We ran LDA on the (10$\bar{1}$0) facet of MgNi$_{3}$ (P6$_{3}$/mmc, hexagonal) (8.9 Å thick) and found that its N(E) within ~0.2 eV of E$_{F}$ is 1.202 states/eV per atom, its spin polarization near the Fermi level is -41.73 % and its largest single-site spin moment (m$_{max}$) is 0.413 μ_B.

We ran PBEsol on Ru$_{3}$RhCo$_{3}$ (R3m, rhombohedral) and found that its N(E) within ~0.2 eV of E$_{F}$ is 1.251 states/eV per atom, its spin polarization near the Fermi level is -18.33 % and its largest single-site spin moment (m$_{max}$) is 1.531 μ_B.